crystal & symmetry & system & functional & remark & harmonic average of the effective mass of holes over crystal directions [m_0] \\
\hline
In$_{5}$Y$_{3}$N$_{8}$ & Cmm2 & +1.2% isotropic strain within the (001) plane & rVV10 & doubtful & 0.537 \\